r²SCAN+rVV10 predicts that half-Heusler SnNiZr(1 1 0) surface (F-43m) (nonmagnetic calculation) has a surface formation energy of 2.26 J/m2.
r2SCAN gives Si3BC3P(10-12) surface (P3m1) (remark: may be polar) a surface formation energy of 2.94 J/m2.
r²SCAN+rVV10 gives BiPdLa(0001) surface (P6_3/mmc) a surface formation energy of 1.18 J/m2.
r²SCAN+rVV10 gives the (001) surface of Y2CuO2Br3 (Pm) a surface formation energy of 0.10 J/m2.
r2SCAN gives AuPtNb(0 0 1) surface (P4/nmm) a surface formation energy of 0.80 J/m2.
r2SCAN gives the (010) surface of La2AlSi2 (Cmcm) a surface formation energy of 0.70 J/m2.
r2SCAN gives the (2-1-13) surface of La2LuScO6 (R3) a surface formation energy of 1.11 J/m2.
r²SCAN+rVV10 predicts that SnPdMgLi(3 3 1) surface (F-43m) has a surface formation energy of 1.10 J/m2.
r2SCAN gives the (0001) surface of W2CO2 (P63/mmc) a surface formation energy of 0.04 J/m2.
r²SCAN+rVV10 predicts that the (001) surface of Li2BaI4 (Pnma) has a surface formation energy of 0.20 J/m2.
r²SCAN+rVV10 gives AgSrAs(10-12) surface (P6_3/mmc) a surface formation energy of 0.90 J/m2.
r2SCAN gives Pt5Ba(10-10) surface (P6/mmm) a surface formation energy of 1.46 J/m2.
r²SCAN+rVV10 predicts that MgBa2B6O12(01-15) surface (R-3) has a surface formation energy of 0.60 J/m2.
r²SCAN+rVV10 gives the (010) surface of ThCo (Cmcm) (no spin) a surface formation energy of 1.21 J/m2.
r2SCAN gives Heusler GaTaNi2(1 1 1) surface (nonmagnetic calculation) a surface formation energy of 2.10 J/m2.
r²SCAN+rVV10 predicts that the (211) surface of SrPd3S4 (Pm-3n) (another cut) has a surface formation energy of 1.08 J/m2.
r2SCAN gives ZrKSe2(10-14) surface (R-3m) a surface formation energy of 0.32 J/m2.
r2SCAN predicts that La2SF4(10-11) surface (R-3m) has a surface formation energy of 0.65 J/m2.
PBE gives the (100) surface of L10 CuAu (P4/mmm) a surface formation energy of 1.09 J/m2.
PBE predicts that Th2GeS(0 0 1) surface (P4/nmm) has a surface formation energy of 0.77 J/m2.
r²SCAN+rVV10 predicts that the (311) surface of KFe(CN)3 (Fm-3m) (no spin) (remark: may be polar) has a surface formation energy of 1.06 J/m2.
r2SCAN gives the (001) surface of SrLa3ZnGa5 (Amm2) a surface formation energy of 0.45 J/m2.
r²SCAN+rVV10 gives BiAgBa(10-12) surface (P6_3/mmc) a surface formation energy of 0.71 J/m2.
r²SCAN+rVV10 gives the (001) surface of Lu3InTe5 (P21/m) a surface formation energy of 0.25 J/m2.